Simulation summary

[r²SCANh] Al5C3N in P6_3mc, No. 186: theoretical Eg^dir = 2.523 eV